DFT results

beta-Ga₂O₃ [C2/m], technetium substituting for gallium, Ga site in a shell of 6 O, mean radius 2.00 Å, charge states +3 and +2 with net moments of 1 μB and 2 μB respectively, the +3 state being metastable / hybrid DFT (HSE06) (remark: the host also self-traps holes; such energies were too low in their lab check) / vertical hole photoionization energy of the defect in charge state +3: 1.21 eV
the gas-phase dissociative electron attachment e⁻ + MoO2Cl2(NHMe2) → MoO2Cl(NHMe2) + Cl⁻ / B2GP-PLYP-D3(BJ)//ωB97X-D3(BJ) (remark: not checked against measurements) / thermochemical threshold at 0 K: 0.07 eV